Computed values

compound, system, functional, remark, result
Hf(OEt)4 adsorbed on bare Cu2O(111), "adsorbed without dissociation, 0.81/nm²", r2SCAN+rVV10, "not checked against measurements; counts from the monomer, though the vapour can be largely dimers", adsorption energy (negative if bound) -3.84 eV
H2S on amorphous SiO2 (4.1 F per nm²), "adsorbed without dissociation, 0.69/nm²", ωB97M-V//r2SCAN+rVV10, "not checked against measurements; one small patch, and a learned potential made the glass; the surface is metastable, as it has a lower form", adsorption energy (negative if bound) -0.31 eV
GeH4 adsorbed on H-terminated Si(100)-(2×1) with one H per dimer atom, "adsorbed without dissociation, 0.85/nm²", r2SCAN+rVV10, not checked against measurements, adsorption energy (negative if bound) -0.19 eV
"adsorption system of NH3 on hydroxylated HfO2(001) (monoclinic phase), 7.6 bridging OH nm^-2", "adsorbed without dissociation, 0.95/nm²", HSE06-D3//r2SCAN+rVV10, not checked against measurements, adsorption energy (negative if bound) -1.13 eV
"atomic Br adsorbed on hydroxylated anatase TiO2(001), with 4.7 terminal OH per nm²", coverage of 0.78 × 10¹⁴ cm⁻², ωB97M-V//r2SCAN+rVV10, not checked against measurements; the real surface's reconstruction is left out, adsorption energy (negative if bound) -0.30 eV; adsorption energy (against half a free Br2 molecule) 0.72 eV
"MeNH2 adsorbed on bare NiSi(010), in the setting Pnma, whose b is the shortest axis", "adsorbed without dissociation, 0.89/nm²", vdW-DF2, "not checked against measurements; the thin slab distorts; the surface is metastable, as it has a lower form", adsorption energy (negative if bound) -1.01 eV
MoOF4 adsorbed on Mo(110) precovered with 8.0 O per nm², 1.12 nm² cell, optB88-vdW//rev-vdW-DF2, "the same calculation in rev-vdW-DF2 missed its lab check on clean surfaces; the layer rearranges into a higher form than its reference, and a lower one may exist", adsorption energy (negative if bound) -2.29 eV
cyclo[CH2CH2CH2CHCH] adsorbed on Si-terminated ZrSi2(021) (axes c < a < b), -, r2SCAN+rVV10//rev-vdW-DF2, the same calculation in rev-vdW-DF2 missed its lab check, adsorption energy (negative if bound) -1.50 eV; formation energy (against CH4(g) and H2(g)) 3.93 eV
CO adsorbed on Ni-terminated δ-Ni2Si(100) (axes b < a < c), -, RPBE//rev-vdW-DF2, the same calculation in rev-vdW-DF2 missed its lab check, "adsorption energy (negative if bound) -1.50 eV; formation energy (against CH4(g), H2O(g) and H2(g)) 1.21 eV"
AlMe2Cl adsorbed on bare rutile SnO2(110), "coverage 0.78 per nm², intact", r2SCAN+rVV10, "not checked against measurements; depends on the slab's thickness; counts from the monomer, though the vapour can be largely dimers; at best metastable, as a reacted form is lower in r2SCAN+rVV10", adsorption energy (negative if bound) -2.97 eV
AlEt3 adsorbed on amorphous Al2O3 with 7.2 F per nm², "adsorbed without dissociation, 0.90/nm²", rev-vdW-DF2//r2SCAN+rVV10, "not checked against measurements; partly dissociated, with a bond stretched by over 18%; one small patch, and a learned potential made the glass; counts from the monomer, though the vapour can be largely dimers; the surface is metastable, as it has a lower form; a bond of the surface opens", adsorption energy (negative if bound) -1.57 eV
RuCp2 adsorbed on Ru(0001) precovered with 10.1 O per nm², periodic surface cell of 1.59 square nanometres, RPBE//rev-vdW-DF2, "the same calculation in rev-vdW-DF2 missed its lab check on clean surfaces; includes a transfer of charge that depends on the cell, and is probably overstated", adsorption energy (negative if bound) -0.06 eV
CO on the unpassivated (10-10) face of wurtzite ZnO, "adsorbed without dissociation, 0.75/nm²", rev-vdW-DF2//r2SCAN+rVV10, -, adsorption energy (negative if bound) -0.57 eV
RhCl(PF3)2(ads) on CH3-precovered Rh(111) with a CH3 areal density of 6.4 × 10^14 cm⁻², periodic surface cell of 1.57 square nanometres, optB88-vdW//rev-vdW-DF2, the same calculation in rev-vdW-DF2 missed its lab check on clean surfaces, adsorption energy (negative if bound) -3.12 eV
"OH(ads) on TiN(111) with oxygen termination (1 ML, next nitrogen sites) and an H:O ratio of 1:3 in the terminating layer, H being bound to O", "adsorbed without dissociation, 1.08/nm²", rev-vdW-DF2, "not checked against measurements; an idealized termination; at best metastable, as a reacted form is lower in r2SCAN+rVV10; a bond of the surface opens", adsorption energy (negative if bound) -3.09 eV
C2H6 adsorbed on β-Si3N4(0001) with 6.0 OH and 6.0 NH per nm², "coverage 0.67 per nm², intact", HSE06-D3//r2SCAN+rVV10, "not checked against measurements; the surface is metastable, as it has a lower form", adsorption energy (negative if bound) -0.26 eV
Si2Cl6 on clean CoSi2(111) with a Si-Co-Si trilayer termination, "adsorbed without dissociation, 0.91/nm²", rev-vdW-DF2, "not checked against measurements; at best metastable, as a reacted form is lower in r2SCAN+rVV10", adsorption energy (negative if bound) -0.47 eV
"EtI adsorbed on diamond(100)-(2×1), with one H on each dimer atom", "adsorbed without dissociation, 0.99/nm²", HSE06-D3//r2SCAN+rVV10, not checked against measurements, adsorption energy (negative if bound) -0.41 eV
BuOH adsorbed on bare RuO2(110), "coverage 0.85 per nm², intact", r2SCAN+rVV10, this method missed its lab check; the slab's magnetism is unchecked; the slab's magnetism is probably much exaggerated, adsorption energy (negative if bound) -2.19 eV
enol tautomer of acetylacetone on pristine MgO(100), "adsorbed without dissociation, 0.71/nm²", ωB97M-V//r2SCAN+rVV10, "at best metastable, as a reacted form is lower in r2SCAN+rVV10", adsorption energy (negative if bound) -0.98 eV
SiBr3CH3 adsorbed on Si-terminated TaSi2(10-12), -, optB88-vdW//rev-vdW-DF2, the same calculation in rev-vdW-DF2 missed its lab check, "adsorption energy (negative if bound) -0.64 eV; formation energy (against CH4(g), SiH4(g), HBr(g) and H2(g)) -2.96 eV"
SiCl3I adsorbed on the Si-terminated NiSi2(111) surface, -, rev-vdW-DF2, this method missed its lab check, "adsorption energy (negative if bound) -0.50 eV; formation energy (against HCl(g), SiH4(g), HI(g) and H2(g)) -3.50 eV"
"H2O on Ge(100)-(2×1) where every dimer carries one OH on one atom and one H on the other, the OH always on the same side of the row", "adsorbed without dissociation, 0.78/nm²", rev-vdW-DF2//r2SCAN+rVV10, not checked against measurements, adsorption energy (negative if bound) -0.66 eV
CH4 adsorbed on Si/Ti-terminated C54-TiSi2(131) (axes a < b < c), -, r2SCAN+rVV10//rev-vdW-DF2, the same calculation in rev-vdW-DF2 missed its lab check, adsorption energy (negative if bound) -0.51 eV